Q: What does r2SCAN give for orthorhombic SnInCu2 [Pmmn] (geometry optimized from Pmmn)?
A: The E_f is 0.00 eV/atom.

Q: What does HISS give for B2 RuTi?
A: The Voigt-Reuss-Hill Poisson ratio ν_VRH is 0.254, the longitudinal sound velocity vl (polycrystalline) is 7.231 km s⁻¹, the shear sound speed (polycrystalline) is 4.155 km s⁻¹ and the Debye temperature from elastic constants is 567.9 K.

Task: estimate the PET-OMat-S (machine-learned potential) result for SrEu3Mg4 [P4/mmm] (remark: without LO-TO splitting).
Answer: highest optical phonon frequency at Γ 176 cm^-1

Task: estimate the LDA result for hexagonal PdCu3Co4 [P-6m2].
Answer: mean density of states in a window of roughly ±0.2 eV centred on EF 1.194 states/eV per atom, spin polarization P close to the Fermi level -72.26 % and highest spin magnetic moment among all atomic sites 1.620 μB